DFT results

According to ωB97X-D3(BJ), the gas-phase reaction Nb(OH)F4 + H2O → Nb(OH)2F3 + HF has a length of the reacting Nb–F bond in the first reactant of 1.85 Å, a Mayer bond order of the first reactant's reacting niobium–fluorine bond of 0.94, a q_Hirshfeld(Nb) in the first reactant of 1.13 e, an internuclear distance of the reacting H–O bond in the second reactant of 0.96 Å and a Mayer bond order of the second reactant's reacting hydrogen–oxygen bond of 1.00.